First-principles data

CoRuS4 (#14); DFT (r2SCAN); site-projected magnetic moment of Co: 1.05 μB; site-projected magnetic moment of Ru: -0.04 μB